First-principles data

Hf2AlSi3 (Amm2) was studied in r²SCAN, where its C44 equals 106 GPa, its C55 equals 102 GPa and its C66 equals 146 GPa. Within r²SCAN, Ca8Pd2Al (C2/m) is found to have a real part of the dielectric constant at a wavelength of 633 nm of -8.7 and an imaginary part of the dielectric function at 633 nm of 8.9. Within r2SCAN+rVV10, C₅H₈BrCuF₂NO₂ (P2₁/m) is found to have a K_0 of 25 GPa. YCo2Al3 (Imma) was studied in r²SCAN, where its average Bader charge of Y equals 1.64 e, its average Bader charge of Co equals -2.34 e and its average Bader charge of Al equals 1.01 e. Within r²SCAN, Pb2MnF11 (Ibam) is found to have a largest on-site spin moment (sphere-integrated) of 3.19 Bohr magnetons. Within r²SCAN, BeYb₂Si₃ (Fmmm) is found to have a Fermi-level DOS projected onto Yb 5d orbitals (per eV per Yb atom) of 0.45, a Fermi-level DOS projected onto Yb 4f orbitals (per eV per Yb atom) of 0.81 and a Fermi-level DOS projected onto Si 3p orbitals (per eV per Si atom) of 0.14. Within r2SCAN+rVV10, Cs5AgO2Se (P4/mmm) is found to have a calculated VBM–CBM gap of 1.35 eV. Within r2SCAN+U shifted to the HSE06 gap, FeP₂O₆ (C2/c) is found to have a lowest photon energy with direct absorption coefficient α_dir ≥ 1 μm⁻¹ of 4.60 eV, a calculated absorption onset energy minus bandgap of 0.63 eV, a lowest photon energy with direct absorption coefficient α_dir ≥ 10 μm⁻¹ of 7.13 eV, a coefficient of direct absorption for 589 nm light of 0.00 per μm and an ideal PCE at 0.5 μm absorber thickness (direct transitions only) of 0.0 %. PaNaSe₂S (Cmcm) was studied in r2SCAN+rVV10, where its average Bader charge of Na equals 0.88 e, its average Bader charge of Pa equals 2.23 e, its average Bader charge of Se equals -1.00 e and its average Bader charge of S equals -1.11 e. Within r²SCAN, AuV₃N (Pm3̄m) is found to have a largest on-site spin moment (sphere-integrated) of 1.11 Bohr magnetons. RhCoMnTi (F4̄3m) was studied in r²SCAN, where its unscreened free-carrier plasma energy ħω_p equals 3.17 eV, its position of the lowest plasmon resonance equals 11.88 eV, its solar-weighted absorptance of an optically thick sample equals 45 %, its visible light transmission (VLT) through a 10 nm film equals 11 % and its average interband dielectric loss factor ε″ over the 800–2500 nm band equals 21. Within r²SCAN, ZnPtCaGe₂ (I4̄m2) is found to have a 4p-projected electron count per Ge site in the occupied bands of 3.5 and a DOS-weighted average of E − E_F over occupied Ge 4p states of -3.45 eV. RuMnV₄ (Cmmm) was studied in r2SCAN + spin-orbit coupling, where its magnetic anisotropy constant K equals 0.19 MJ/m³ and its E_MCA equals 0.018 meV per magnetic atom. C₁₆H₃₂N₈O₄PtS₄ (P1̄) was studied in r2SCAN+rVV10, where its mean atoms-in-molecules (AIM) basin volume for N equals 12.8 Å³, its mean atoms-in-molecules (AIM) basin volume for H equals 5.5 Å³, its mean atoms-in-molecules (AIM) basin volume for Pt equals 20.8 Å³, its mean atoms-in-molecules (AIM) basin volume for C equals 7.9 Å³, its mean atoms-in-molecules (AIM) basin volume for O equals 17.6 Å³ and its mean atoms-in-molecules (AIM) basin volume for S equals 24.3 Å³. InRu₅Zr₄ (P4/mmm) was studied in r²SCAN, where its imaginary part of the interband dielectric function at 3 eV equals 22 and its imaginary part of the interband dielectric function at 5 eV equals 14. Within r²SCAN, ordered Ti₂Se₂.₅S₀.₅ (C2/m) is found to have a formation energy per atom of -1.32 eV/atom.